Computed values

BiSb in R3m, (11$\bar{2}$0) in-plane biaxial strain of +4.5% by PBE+D3(BJ) => lowest zone-centre optic mode frequency (negative when imaginary) 87.37 cm⁻¹